First-principles data

## TiCoSi [#157], As atom occupying a Si lattice site (As_Si) (next to 3 Co and 6 Ti), 1-in-9 replacement
SevenNet-l3i5 (machine-learned potential) results
substitution energy E_sub: 0.04 eV

## HfNbC2 [#47], Ti atom occupying a Hf lattice site (Ti_Hf), +0.8% equibiaxial strain in (100) ∥ cubic {110}, replacing 1 in every 8
r2SCAN results
remark: doubtful: it includes the strain energy of another functional's geometry
substitution energy E_sub: 0.44 eV

## TiO2 [#62], vanadium atom occupying a Ti lattice site, 1-in-8 replacement
WC results
remark: doubtful: it includes the strain energy of another functional's geometry
substitution energy E_sub: 2.38 eV

## GaP [#156], Sn atom occupying a Ga lattice site (Sn_Ga), (0001)-oriented, in-plane biaxial strain of +0.75%, 1 of 18 sites doped
LDA results
remark: doubtful: it includes the strain energy of another functional's geometry
substitution energy E_sub: 1.33 eV